{"compound": "LaNiS3Sc", "space_group": "P2_1/m", "system": "Se_S defect (4-fold site), sublattice concentration 1/12", "method": "HSE06", "theoretical HOMO-LUMO gap [eV]": 0.000}
{"compound": "stannite Cu2GeS4Zn", "space_group": "I-42m", "system": "Au_Ge defect, sublattice concentration 1/4", "method": "PBEsol", "theoretical HOMO-LUMO gap [eV]": 0.000}
{"compound": "GeInSbTe4", "space_group": "R3m", "method": "rev-vdW-DF2", "theoretical HOMO-LUMO gap [eV]": 0.000}
{"compound": "LiV3O8", "space_group": "P21/m", "system": "Ge substituting for V (5-fold site), 1 in 12", "method": "PBEsol", "theoretical HOMO-LUMO gap [eV]": 0.000}